Simulation summary

crystal	space group	case	theory	result
tetragonal Nb₂Te	P4/nmm, #129	-	r²SCAN+D4	average volume per atom 21.8 Å^3/atom
Ca6Sn2O	Fm-3m	(110) surface	DFT (r2SCAN)	surface energy 0.72 J m⁻²
orthorhombic Ca₂SrN₂ (001) surface	Pbcn, #60	-	r²SCAN+U	ionisation energy 2.01 eV
rhombohedral NiBiNaTeO₆	R3, #146	-	hybrid DFT (HSE06)	average volume per atom 12.1 Å^3/atom